Computed values

With AM05, we obtain for CaAg2Ge2 (I4/mmm) a density of states N(E) averaged over approximately E$_{F}$ ± 0.4 eV of 0.319 states/eV per atom.
With HSE06, we obtain for a carbon atom occupying a nitrogen lattice site in ordered Hf$_{0.5}$Zr$_{0.5}$N (P$\bar{6}$m2) (5.56% C doping) a density of states N(E) averaged over approximately E$_{F}$ ± 0.4 eV of 0.205 states/eV per atom.
With rev-vdW-DF2, we obtain for a selenium atom occupying a chlorine lattice site (site 1 of 3) in ordered ZrBr$_{0.5}$Cl$_{2.5}$ (Amm2) (1 of 20 replaced) a density of states N(E) averaged over approximately E$_{F}$ ± 0.4 eV of 0.305 states/eV per atom.
Calculations on a neutral gallium-on-nickel antisite defect in Zr$_{4}$NiGa intermetallic (I422) (simulation box of 24 atoms) with r²SCAN yield a density of states N(E) averaged over approximately E$_{F}$ ± 0.4 eV of 1.066 states/eV per atom.
Calculations on Ta$_{4}$WTiC$_{6}$ (tantalum tungsten titanium carbide) (P3m1) with HISS yield a density of states N(E) averaged over approximately E$_{F}$ ± 0.4 eV of 0.233 states/eV per atom.
With HSE06, we obtain for a neutral copper-on-palladium antisite defect (6-fold site) in Pd$_{5}$CuSe$_{8}$ (palladium copper selenide) (I$\bar{4}$m2) (simulation box of 28 atoms) a density of states N(E) averaged over approximately E$_{F}$ ± 0.4 eV of 0.350 states/eV per atom.
With PBEsol, we obtain for HfTaFe$_{4}$ intermetallic (F$\bar{4}$3m) a density of states N(E) averaged over approximately E$_{F}$ ± 0.4 eV of 1.081 states/eV per atom, a spin polarisation near the Fermi level of -20.30 %, a polycrystalline shear modulus in the Voigt-Reuss-Hill approximation of 89.66 GPa, an isotropic Young's modulus in the Voigt–Reuss–Hill (VRH) scheme of 234.6 GPa, a c$_{11}$ of 296.9 GPa and a c$_{12}$ of 157.4 GPa.
With BEEF-vdW, we obtain for Sc4AsTe2Se2 (C2/m) a density of states N(E) averaged over approximately E$_{F}$ ± 0.4 eV of 0.416 states/eV per atom and a mixing enthalpy with respect to I4/m Sc$_{4}$AsSe$_{4}$ and I4/m Sc$_{4}$AsTe$_{4}$ of 20.10 meV per atom.
Calculations on Yb$_{3}$Pt$_{4}$ intermetallic (R$\bar{3}$) with HLE17 yield a density of states N(E) averaged over approximately E$_{F}$ ± 0.4 eV of 0.377 states/eV per atom.
Calculations on a nitrogen atom occupying an oxygen lattice site (site 2 of 3) in Sr$_{2}$Cu$_{3}$O$_{5}$ (strontium copper oxide) (Cmmm) (1 of 20 replaced) with PBEsol yield a density of states N(E) averaged over approximately E$_{F}$ ± 0.4 eV of 0.321 states/eV per atom.
Calculations on a neutral O vacancy in Sr2FeTaO6 (Fm-3m) (30-atom cell) with PBEsol (remark: not the ground state) yield a density of states N(E) averaged over approximately E$_{F}$ ± 0.4 eV of 0.262 states/eV per atom, a spin polarisation near the Fermi level of -83.41 %, a net magnetic moment of the simulation cell (spin only) of 12.98 μ_B and a largest atomic spin magnetic moment of 3.688 μ_B.
Calculations on CrTiHfN$_{3}$ (chromium titanium hafnium nitride) (P3m1) with MN15-L (remark: not the ground state) yield a density of states N(E) averaged over approximately E$_{F}$ ± 0.4 eV of 0.330 states/eV per atom, a spin polarisation near the Fermi level of 8.99 % and a largest atomic spin magnetic moment of 2.981 μ_B.
Calculations on In$_{3}$Au$_{2}$SbP$_{4}$ (Cm) with PBEsol+D3(BJ) yield a density of states N(E) averaged over approximately E$_{F}$ ± 0.4 eV of 0.469 states/eV per atom.
With PBEsol, we obtain for a neutral scandium vacancy (13-fold site) in Sc$_{9}$Ga$_{3}$O$_{2}$ (scandium gallium oxide) (P$\bar{3}$m1) (simulation box of 28 atoms) a density of states N(E) averaged over approximately E$_{F}$ ± 0.4 eV of 0.785 states/eV per atom.
With r²SCAN, we obtain for IrRhAu$_{4}$Zn$_{10}$ intermetallic (Cmmm) a density of states N(E) averaged over approximately E$_{F}$ ± 0.4 eV of 0.262 states/eV per atom.
With BEEF-vdW, we obtain for Nb$_{4}$Cu$_{8}$AlGa$_{3}$ intermetallic (I4/mmm) a density of states N(E) averaged over approximately E$_{F}$ ± 0.4 eV of 0.536 states/eV per atom and a mixing enthalpy with respect to P4/mmm NbCu$_{2}$Al and P4/mmm NbCu$_{2}$Ga of 0.574 meV per atom.
Calculations on Ta$_{4}$CuGa intermetallic (P4/mcc) with HISS yield a density of states N(E) averaged over approximately E$_{F}$ ± 0.4 eV of 0.525 states/eV per atom.
With optB86b-vdW, we obtain for a copper atom occupying a ruthenium lattice site in RuRhNi$_{2}$Al$_{4}$ intermetallic (P4/mmm) (1 of 4 replaced) a density of states N(E) averaged over approximately E$_{F}$ ± 0.4 eV of 0.435 states/eV per atom.
Calculations on Ni substituting for Cr in CrRh2Sn (P4/mmm) (1 in 8) with MGGAC yield a density of states N(E) averaged over approximately E$_{F}$ ± 0.4 eV of 0.599 states/eV per atom, a spin polarisation near the Fermi level of 39.03 %, a net magnetic moment of the simulation cell (spin only) of 26.12 μ_B and a largest atomic spin magnetic moment of 3.558 μ_B.
With PBEsol, we obtain for a cobalt atom occupying a nickel lattice site (site 1 of 4) in NiFe intermetallic (R3m) (6.25% Co doping) a density of states N(E) averaged over approximately E$_{F}$ ± 0.4 eV of 1.185 states/eV per atom, a spin polarisation near the Fermi level of -27.37 %, a net magnetic moment of the simulation cell (spin only) of 50.07 μ_B and a largest atomic spin magnetic moment of 2.460 μ_B.
Calculations on Zr$_{3}$AlC (zirconium aluminum carbide) (Cmcm) with HSE06 yield a density of states N(E) averaged over approximately E$_{F}$ ± 0.4 eV of 0.497 states/eV per atom.
With BEEF-vdW, we obtain for Pt4CuAl7 (R3m) a density of states N(E) averaged over approximately E$_{F}$ ± 0.4 eV of 0.388 states/eV per atom.
Calculations on Si substituting for In in V4InAlC2 (P-6m2) (1 in 4) with HSE06 yield a density of states N(E) averaged over approximately E$_{F}$ ± 0.4 eV of 0.411 states/eV per atom.
Calculations on Ba$_{2}$Cu$_{3}$BiO$_{6}$ (barium copper bismuth oxide) (P4/mmm) with r²SCAN yield a density of states N(E) averaged over approximately E$_{F}$ ± 0.4 eV of 0.411 states/eV per atom.